First-principles data

Y₂SiO₅(111̄) on an Al₂Ge₂O₇(100) substrate was studied in r2SCAN+rVV10 with HSE06 band edges, where its E_v(film) - E_v(substrate) equals 0.797 eV and its E_c(film) - E_c(substrate) equals 1.70 eV. Within r2SCAN+rVV10 with HSE06 band edges, NaScO₂(101̄4) on a SrO(100) substrate is found to have an E_v(film) - E_v(substrate) of -0.622 eV and an E_c(film) - E_c(substrate) of 0.391 eV. Within r2SCAN+rVV10 with HSE06 band edges, 4H SiC(112̄0) on a hexagonal CdSe(112̄0) substrate is found to have an E_v(film) - E_v(substrate) of -0.452 eV and an E_c(film) - E_c(substrate) of 1.23 eV. Within r2SCAN+rVV10 with HSE06 band edges, TeO₂(110) on a Mg₃Sb₂(0001) substrate, fit 2 is found to have an E_v(film) - E_v(substrate) of -2.98 eV and an E_c(film) - E_c(substrate) of 0.626 eV. Within r2SCAN+rVV10 with HSE06 band edges, InP(110) on a SiO₂(100) [I4̄2d] substrate is found to have an E_v(film) - E_v(substrate) of 3.95 eV and an E_c(film) - E_c(substrate) of -2.49 eV. BaZrN₂(001) on a MgO(100) substrate was studied in r2SCAN+rVV10 with HSE06 band edges, where its E_v(film) - E_v(substrate) equals 1.75 eV and its E_c(film) - E_c(substrate) equals -2.96 eV. SrMoO₄(101) on a SrAs(101̄0) substrate was studied in r2SCAN+rVV10 with HSE06 band edges, where its E_v(film) - E_v(substrate) equals -4.39 eV and its E_c(film) - E_c(substrate) equals 0.224 eV. SiO₂(100) [I4̄2d] on a BaTiF₆(011̄2) substrate was studied in r2SCAN+rVV10 with HSE06 band edges, where its E_v(film) - E_v(substrate) equals 1.06 eV and its E_c(film) - E_c(substrate) equals 2.25 eV. cubic ZnS(110) on a TlCl(110) substrate was studied in r2SCAN+rVV10 with HSE06 band edges, where its E_v(film) - E_v(substrate) equals 0.555 eV and its E_c(film) - E_c(substrate) equals 1.69 eV. Within r2SCAN+rVV10 with HSE06 band edges, BiNbO₄(010) on a MgAl₂O₄(111) substrate is found to have an E_v(film) - E_v(substrate) of 0.728 eV and an E_c(film) - E_c(substrate) of -2.40 eV. InP(110) on a CaZn₂As₂(101̄1) substrate, fit 3 was studied in r2SCAN+rVV10 with HSE06 band edges, where its E_v(film) - E_v(substrate) equals -0.864 eV and its E_c(film) - E_c(substrate) equals -0.695 eV. Within r2SCAN+rVV10 with HSE06 band edges, CaO₂H₂(0001) on a hexagonal MoTe₂(0001) substrate, fit 2 is found to have an E_v(film) - E_v(substrate) of -0.912 eV and an E_c(film) - E_c(substrate) of 4.02 eV. I-42d CuAlSe2(101) on P41212 SiO2(100) was studied in r2SCAN+rVV10 with HSE06 band edges, where its E_v(film) - E_v(substrate) equals 3.62 eV and its E_c(film) - E_c(substrate) equals -1.63 eV. Within r2SCAN+rVV10 with HSE06 band edges, F-43m GaP(110) on Pnma GdGaO3(100), fit 2 (remark: 4f levels left out) is found to have an E_v(film) - E_v(substrate) of 3.45 eV and an E_c(film) - E_c(substrate) of -0.166 eV. Within r2SCAN+rVV10 with HSE06 band edges, I4122 CdAs2(100) on F-43m InP(111)B is found to have an E_v(film) - E_v(substrate) of 0.117 eV and an E_c(film) - E_c(substrate) of -0.356 eV. Within r2SCAN+rVV10 with HSE06 band edges, CaZrO₃(100) on a Ge(110) substrate, fit 3 is found to have an E_v(film) - E_v(substrate) of -4.19 eV and an E_c(film) - E_c(substrate) of 0.774 eV. BaS(100) on a BaAgP(101̄0) substrate was studied in r2SCAN+rVV10 with HSE06 band edges, where its E_v(film) - E_v(substrate) equals -1.98 eV and its E_c(film) - E_c(substrate) equals 0.350 eV. Within r2SCAN+rVV10 with HSE06 band edges, Bi₂Te₂Se(0001) on a Cu₂HgSiS₄(010) substrate is found to have an E_v(film) - E_v(substrate) of 0.501 eV and an E_c(film) - E_c(substrate) of -0.843 eV. P-4m2 HgCdTe2(100) [zincblende (110)] on P4/nmm BiOCl(001) was studied in r2SCAN+rVV10 with HSE06 band edges, where its E_v(film) - E_v(substrate) equals 2.93 eV and its E_c(film) - E_c(substrate) equals -0.00348 eV. cubic ZrO₂(111) on a Na₂Se(111) substrate was studied in r2SCAN+rVV10 with HSE06 band edges, where its E_v(film) - E_v(substrate) equals -3.00 eV and its E_c(film) - E_c(substrate) equals -0.948 eV. P63/mmc WSe2(0001) on Fdd2 PdF4(110) was studied in r2SCAN+rVV10 with HSE06 band edges, where its E_v(film) - E_v(substrate) equals 2.16 eV and its E_c(film) - E_c(substrate) equals 0.624 eV. AlN(112̄0) on a trigonal SiO₂(101̄0) substrate was studied in r2SCAN+rVV10 with HSE06 band edges, where its E_v(film) - E_v(substrate) equals 2.52 eV and its E_c(film) - E_c(substrate) equals 0.302 eV. Within r2SCAN+rVV10 with HSE06 band edges, P63/mmc BN(0001) on Fm-3m CaF2(111) is found to have an E_v(film) - E_v(substrate) of 2.73 eV and an E_c(film) - E_c(substrate) of -1.24 eV. NbFeSb(110) on a CuInSe₂(101) substrate, fit 2 was studied in r2SCAN+rVV10 with HSE06 band edges, where its E_v(film) - E_v(substrate) equals 0.0345 eV and its E_c(film) - E_c(substrate) equals 0.549 eV.